Computed values

Task: estimate the HSEsol+SOC result for the (110) surface of Zr2AuAg (P4/mmm) (6.5 Å film) (remark: doubtful: it includes the strain energy of another functional's geometry).
Answer: surface energy 1.53 J/m2

Q: What does r2SCAN give for the (110) facet of Rh$_{2}$Sn (Pnma) (t$_{film}$ = 6.7 Å)?
A: The surface energy is 1.70 J/m2.

Q: What does WC give for the (001) surface of ScSi (Pnma) (7.9 Å film) (remark: doubtful: it includes the strain energy of another functional's geometry)?
A: The surface energy is 1.94 J/m2.

Task: estimate the r2SCAN result for the (0001) facet of Co$_{3}$Ga$_{4}$ (R-3m) (t$_{film}$ = 6.4 Å).
Answer: surface energy 1.55 J/m2

Q: What does r²SCAN+D3(BJ)+SOC give for the (110) facet of In$_{5}$La$_{4}$Y (P4/mmm) (t$_{film}$ = 10.8 Å) (remark: doubtful: it includes the strain energy of another functional's geometry)?
A: The surface energy is 1.00 J/m2.

Q: What does r²SCAN+rVV10 give for the (100) facet of Br$_{5}$Cs$_{2}$Ni (I4mm) (t$_{film}$ = 18.8 Å) (remark: doubtful: it includes the strain energy of another functional's geometry)?
A: The surface energy is 0.20 J/m2.

Q: What does r2SCAN give for the (11-20) facet of La$_{2}$SbSe (R-3m) (t$_{film}$ = 11.1 Å)?
A: The surface energy is 0.96 J/m2.

Task: estimate the HSE06 result for the (100) facet of Ag$_{3}$Au$_{2}$Zn$_{6}$ (C2/m) (t$_{film}$ = 12.5 Å) (remark: doubtful: it includes the strain energy of another functional's geometry).
Answer: surface energy 0.76 J/m2

Task: estimate the r²SCAN+D3(BJ) result for the (110) facet of BiGaPd$_{2}$Ti$_{2}$ (I-42d) (t$_{film}$ = 4.3 Å).
Answer: surface energy 1.59 J/m2

Task: estimate the PET-OMAD-S (machine-learned potential) result for the (110) facet of IrScYZn (F-43m) (t$_{film}$ = 4.7 Å).
Answer: surface energy 1.03 J/m2

Task: estimate the optB88-vdW result for the (311) facet of L12 AgPt$_{3}$ (t$_{film}$ = 3.6 Å) (remark: doubtful: it includes the strain energy of another functional's geometry).
Answer: surface energy 1.91 J/m2

Task: estimate the r2SCAN result for the (110) facet of As$_{2}$InK$_{2}$Li (Cmce) (t$_{film}$ = 14.8 Å).
Answer: surface energy 0.51 J/m2

Q: What does HSE06 give for the (100) facet of BaGe$_{3}$Pt (I4mm) (t$_{film}$ = 4.6 Å) (remark: doubtful: it includes the strain energy of another functional's geometry)?
A: The surface energy is 0.78 J/m2.

Q: What does PBEsol+SOC give for the (100) facet of AsCr$_{2}$ (P4/nmm) (t$_{film}$ = 5.2 Å) (remark: doubtful)?
A: The surface energy is 2.05 J/m2.

Q: What does rigid-ion Morse (force field) give for the (0001) facet of CoO$_{3}$Ti (R-3) (t$_{film}$ = 4.6 Å)?
A: The surface energy is 0.93 J/m2.

Q: What does HSE06 give for the (10-10) facet of Ag$_{2}$BaIn$_{4}$Pd (R-3m) (t$_{film}$ = 4.0 Å) (remark: doubtful: it includes the strain energy of another functional's geometry)?
A: The surface energy is 0.73 J/m2.

Task: estimate the r2SCAN result for the (10-10) facet of AgAu$_{2}$SrZn$_{2}$ (P-3m1) (t$_{film}$ = 3.9 Å).
Answer: surface energy 1.00 J/m2

Q: What does r2SCAN give for the (010) surface of K5AuCl4 (C2/m) (8.9 Å film)?
A: The surface energy is 0.28 J/m2.

Task: estimate the PBEsol result for the (110) facet of Ca$_{4}$Sr$_{3}$Zn (P4/mmm) (t$_{film}$ = 11.0 Å).
Answer: surface energy 0.47 J/m2

Q: What does EAM (force field) give for the (0001) surface of Pt4Ag (R-3m) (11.6 Å film)?
A: The surface energy is 2.10 J/m2.

Q: What does LDA give for the (100) facet of CoSn$_{4}$ (P4/nbm) (t$_{film}$ = 9.3 Å) (remark: doubtful: it includes the strain energy of another functional's geometry)?
A: The surface energy is 1.05 J/m2.

Task: estimate the r2SCAN result for the (010) facet of MnS$_{4}$TiV (Cm) (t$_{film}$ = 6.5 Å) (remark: doubtful).
Answer: surface energy 0.63 J/m2

Q: What does r2SCAN give for the (100) facet of ordered In$_{0.6}$Ga$_{0.4}$P (C2) (t$_{film}$ = 18.0 Å)?
A: The surface energy is 1.22 J/m2.

Task: estimate the PET-OMat-S (machine-learned potential) result for the (010) facet of C$_{4}$NZr$_{5}$ (Immm) (t$_{film}$ = 9.3 Å).
Answer: surface energy 1.47 J/m2